DFT results

- TiPtS2Se2 (P-3m1), under 6 GPa: rev-vdW-DF2 average volume per atom 18.3 Å^3/atom
- CoPt3Si8 (cobalt platinum silicide) (Pm-3m): GGA-PBEsol average volume per atom 15.0 Å^3/atom
- Rb2Li2PtO4 (rubidium lithium platinum oxide) (C2/m): SevenNet-0 (machine-learned potential) average volume per atom 13.6 Å^3/atom
- Mg3LaAl8 intermetallic (P3m1): r2SCAN+SOC average volume per atom 19.5 Å^3/atom
- CrB-type YGe (Cmcm), uniaxial [100] strain of -2.4%: MS-B86bl average volume per atom 22.6 Å^3/atom
- BaAgSn3 intermetallic (I4mm): GGA-PBEsol average volume per atom 28.0 Å^3/atom
- CaZr2Ir2 intermetallic (I4/mmm), +3% isotropic strain within the (001) plane: LDA average volume per atom 21.8 Å^3/atom
- ordered Al0.25Ga0.75P0.5As0.25Sb0.25 (Pmm2): r²SCAN average volume per atom 22.9 Å^3/atom